{"compound": "triclinic KS2F9", "space_group": "P-1", "method": "r²SCAN+rVV10", "depth of the monolayer conduction band minimum below the vacuum level [eV]": 3.79, "out-of-plane distance between a layer's outermost nuclei [Å]": 8.49, "center-to-center distance between adjacent layers in the bulk [Å]": 8.81, "closest atomic contact between neighboring layers [Å]": 2.77}
{"compound": "monoclinic Na2CaP2S6·8H2O", "space_group": "C2/c", "method": "r²SCAN+rVV10", "depth of the monolayer conduction band minimum below the vacuum level [eV]": 1.94, "out-of-plane distance between a layer's outermost nuclei [Å]": 4.42, "center-to-center distance between adjacent layers in the bulk [Å]": 6.03, "closest atomic contact between neighboring layers [Å]": 2.22}
{"compound": "monoclinic SnGeO3", "space_group": "P21/c", "method": "r²SCAN+rVV10", "depth of the monolayer conduction band minimum below the vacuum level [eV]": 3.35, "out-of-plane distance between a layer's outermost nuclei [Å]": 5.69, "center-to-center distance between adjacent layers in the bulk [Å]": 6.66, "closest atomic contact between neighboring layers [Å]": 3.56}
{"compound": "monoclinic PtNiS4", "space_group": "C2/m", "method": "r²SCAN+rVV10", "depth of the monolayer conduction band minimum below the vacuum level [eV]": 5.56, "out-of-plane distance between a layer's outermost nuclei [Å]": 2.49, "center-to-center distance between adjacent layers in the bulk [Å]": 5.01, "closest atomic contact between neighboring layers [Å]": 3.22}